Simulation summary

* Pb3Sn3S5Se [Cm], -4.5% biaxial strain in the (001) plane: PET-OMat-S (machine-learned potential) (remark: doubtful: the cells may differ in a second way, such as a distortion that only some of them made, so their differences needn't come from the stated change) strain-induced change in total energy 22.12 meV/atom
* NbMnB2 [Amm2], spins alternating (001) planes: GGA-PBE mass density 6.999 g/cc, mean distance to the closest neighbouring atom 2.049 Å
* Pb<sub>2</sub>SnTi<sub>3</sub>O<sub>9</sub> [P4/mmm]: DFT-LDA cell volume per atom 11.7 A^3/atom
* Pb<sub>5</sub>ZnS<sub>5</sub>Se [P2]: DFT-LDA (remark: doubtful: it includes the strain energy of another functional's geometry) enthalpy of formation -0.52 eV per atom
* Cd<sub>4</sub>Zn<sub>2</sub>SSe<sub>5</sub> [P3m1], -1.5% biaxial strain in the (0001) plane: r2SCAN meta-GGA theoretical smallest direct gap 1.108 eV
* rock-salt PbTe [Fm-3m], -1.5% biaxial strain in the (110) plane, other dimensions held: GGA-PBE mean distance to the closest neighbouring atom 3.232 Å, distance from tellurium to the closest atom in its first coordination shell 3.232 Å, first-shell Te bond distance (max.) 3.257 Å
* thortveitite-type In<sub>2</sub>Si<sub>2</sub>O<sub>7</sub>, +2% biaxial strain in the (001) plane, other dimensions held: GGA-PBEsol strain-induced change in total energy 9.634 meV/atom, half-trace of the in-plane stress tensor (compression negative) 6.539 GPa
* Ir<sub>2</sub>PtCuAl<sub>8</sub> [C222], +2.4% uniaxial strain along [001]: GGA-PBEsol (remark: doubtful: the average over energy may be far from the value at the Fermi level itself, and can even change the other way) density of states within about 0.4 eV of the Fermi energy 0.426 states/eV per atom
* SnSiO4 [Cmmm], -2% biaxial strain in the (001) plane: GGA-PBE theoretical smallest direct gap 2.149 eV
* FeCoNi2 [R-3m]: GGA-PBEsol enthalpy of formation 0.01 eV per atom
* In<sub>2</sub>Ga<sub>2</sub>N<sub>3</sub>Sb [Amm2]: GGA-PBE enthalpy of formation 0.27 eV per atom
* GeSiCSn [Pmm2]: GGA-PBE unit-cell edge length a 3.177 Å, unit cell dimension b 4.026 Å, length of lattice vector c 5.859 Å, mass density 5.128 g/cc, mean distance to the closest neighbouring atom 2.125 Å
* ZnNi2O4 [Imma], on the lattice of ZnV2O4: GGA-PBE density of states within about 0.4 eV of the Fermi energy 0.599 states/eV per atom, maximum local spin moment 0.799 Bohr magnetons
* RuMnSe<sub>4</sub> [Cmmm]: GGA-PBEsol density of states within about 0.2 eV of the Fermi energy 0.814 states/eV per atom, spin polarization near the Fermi level 19.49 %, maximum local spin moment 2.905 Bohr magnetons
* Ga<sub>2</sub>AlBSb<sub>4</sub> [Pm]: MACE-MPA-0 (machine-learned potential) enthalpy of formation 0.05 eV per atom
* trigonal Se: DFT-LDA direction-averaged hole mass m<sub>h</sub> (harmonic mean) 0.223 m_e [experiment: hole mass = 1.4 m_e (trigonal, density-of-states)]
* Cd<sub>2</sub>Hg<sub>2</sub>S<sub>3</sub>Se [P3m1], +2% biaxial strain in the (10-10) plane: PET-OMat-S (machine-learned potential) cell volume per atom 28.0 A^3/atom
* Si [Pm-3m]: GGA-PBE density of states within about 0.2 eV of the Fermi energy 0.435 states/eV per atom, mean Fermi speed 13.24 10⁵ m/s
* wurtzite AlP, +2% biaxial strain in the (0001) plane, other dimensions held: GGA-PBEsol (remark: without LO-TO splitting) maximum zone-center phonon frequency (no LO-TO splitting) 411 cm⁻¹
* Rb2AuGaF6 [Fm-3m]: PET-MAD-S 1.6 (machine-learned potential) cell volume per atom 16.5 A^3/atom
* Mg2TiGeO6 [R3], -1% uniaxial strain along [0001]: DFT-LDA strain-induced change in total energy 0.843 meV/atom, stress along the uniaxial loading direction (positive for tension) -2.486 GPa
* antifluorite Na2Se [Fm-3m], +2% uniaxial strain along [001]: GGA-PBEsol theoretical VBM–CBM gap 1.96 eV
* CaPbPBr [Pmm2]: HSE06 hybrid DFT theoretical VBM–CBM gap 0.55 eV
* GeSi<sub>11</sub> [Cm]: MACE-MPA-0 (machine-learned potential) Debye temperature from elastic constants 544.2 K